Calculations on a C atom (in CH3; bonded to 3 H, and to Ta of the surface) of reacted CH3F (split into CH3 (on Ta) and F (on Ta)) on clean c-TaN(100) with a distorted structure (coverage = 0.65/nm2) with PBEsol ΔSCF on r²SCAN+rVV10 geometries (remark: not checked against measurements; the thin slab distorts; the surface is metastable, as it has a lower form; the slab is probably too thin, so it may be 0.4 eV off; other products may be lower) yield a vacuum-referenced C 1s BE shift (adsorbate-free substrate's work function added) from the gas-phase CH$_{3}$F value for C with bonds to 3 H and F of -6.91 eV.

With PBEsol ΔSCF on r²SCAN+rVV10 geometries, we obtain for a C atom (in C6H18BiClSbSi2; bonded to 3 H and Si; one of 6 alike) of the adsorbed product of the step O-BiCl2* + Sb(SiMe3)3 → O-BiCl(Sb(SiMe3)2)* + SiMe3Cl (earlier: BiCl3 binds at O-H and loses Cl as HCl) on α-cristobalite SiO2(101) with 4.9 single silanols per nm² (coverage 0.61 per nm²) (remark: not checked against measurements; the product may have lower forms; less sure, as electrons probably drifted into a level that the hole pulls down) a core-level C 1s binding-energy shift (relative to C bonded to 3 H and Si in gaseous Sb(SiMe3)3) of -0.09 eV.

With r²SCAN ΔSCF on r²SCAN+rVV10 geometries, we obtain for a C atom (in C5H5Co; bonded to H, 2 C and Co; one of 5 alike) of the adsorbed product of the step Co(C5H5)(CO)* → Co(C5H5)* + CO* (earlier: CoCp(CO)2 dissociates at its bond to CO) on adsorbate-free Al(111) (coverage = 0.91/nm2) (remark: not checked against measurements; the product may have lower forms) a core-level C 1s binding-energy shift (relative to C bonded to H, 2 C and Co in gaseous CoCp(CO)2, after adding the adsorbate-free surface's work function) of -2.31 eV, an initial-state part of the C 1s shift (relative to C bonded to H, 2 C and Co in gaseous CoCp(CO)2, after adding the adsorbate-free surface's work function) of -0.06 eV and a final-state (screening) part of the C 1s shift (relative to C bonded to H, 2 C and Co in gaseous CoCp(CO)2, after adding the adsorbate-free surface's work function) of -2.25 eV.

Calculations on a C atom (in C13H17HfO; bonded to 3 H and O) of reacted Hf(MeCp)2Me(OMe) (split into C13H17HfO (on Mo and O) and CH3 (on Mo)) on Mo(110) surface with a 1/2 ML (2×1) oxygen overlayer in threefold sites (coverage = 0.55/nm2) with RPBE ΔSCF on r²SCAN+rVV10 geometries (remark: not checked against measurements; other products may be lower) yield a core-level C 1s binding-energy shift (relative to C bonded to 3 H and O in gaseous Hf(MeCp)2Me(OMe), after adding the adsorbate-free surface's work function) of -0.61 eV.